Calculated properties

## YbPt2Si2 in I4/mmm
r²SCAN results
smallest silicon–silicon separation d_min: 2.35 Å
Pt–Si nearest-neighbor distance: 2.45 Å
Yb–Si nearest-neighbor distance: 3.18 Å

## KMnScTe3 in Cmcm
r2SCAN+rVV10 results
Mn–Te nearest-neighbor distance: 2.66 Å
Sc–Te nearest-neighbor distance: 2.96 Å
K–Te nearest-neighbor distance: 3.52 Å

## FePd2Pt8 in C2/m
r²SCAN results
Fe–Pt nearest-neighbor distance: 2.69 Å
smallest platinum–platinum separation d_min: 2.71 Å
Pd–Pt nearest-neighbor distance: 2.75 Å

## Ba2SrPoO6 in R-3
r²SCAN results
Po–O nearest-neighbor distance: 2.05 Å
Sr–O nearest-neighbor distance: 2.42 Å
Ba–O nearest-neighbor distance: 2.72 Å